DFT results

According to rev-vdW-DF2, the band of the Si-O stretch of OH bonded to Si (mixed with the motion of the slab's own bonds; the higher in wavenumber of 2 such; 2 modes per cell) at the reacting site after the step O-SiMe3* + ZrCl4 → O-ZrCl3* + SiMe3Cl (earlier: SiMe3(NMe2) binds at O-H and loses NMe2 as HNMe2) on (101) surface of α-cristobalite SiO2 with 4.9 Q³ silanols/nm² (supercell cross-section 1.6 nm²) (remark: not checked against measurements; the product may have lower forms) has an IIR per cell (E ⊥ surface) of 1.3 km/mol. According to PBEsol, the band of the scissor of AsH2 bonded to Ge (one mode per cell) at the reacting site after the step AsH3(g) → AsH2* + H* (at the two atoms of one dimer (bare Ge and bare Ge)) on clean Si(001)-2×1, with its top two layers of Ge (supercell cross-section 2.4 nm²) (remark: not checked against measurements; the product may have lower forms) has an IIR per cell (E ⊥ surface) of 0.1 km/mol. At the PBEsol level, the band of the N-H stretch of weakly hydrogen-bonded NH bonded to two Si (3 modes per cell) at the reacting site after the step N-H* + HfCl4 → N-HfCl3* + HCl on β-Si3N4(10-10) with surface densities of 4.5 nm⁻² for NH2 and 4.5 nm⁻² for NH (supercell cross-section 1.3 nm²) (remark: not checked against measurements; the product may have lower forms) shows an IIR per cell (E ⊥ surface) of 150 km/mol.